Calculated properties

Si(001)-(2×1):Cl surface, apart from the reacting sites, reaction C2H4(g) → C2H4* (addition to dangling bonds; one C atom bonds to each site) at the two atoms of one dimer (bare Ge and bare Ge), 2.36 nm² supercell / r2SCAN+rVV10 / zero-point vibrational energy (ZPVE) correction to the barrier height, measured from the adsorbed state: -0.02 eV / ZPE contribution to the saddle-point energy relative to the separated reactants: 0.06 eV / ZPE shift of the initial-state adsorption energy (before reaction): 0.08 eV / difference in zero-point energy between the product and the separated reactants (product minus reactants): 0.11 eV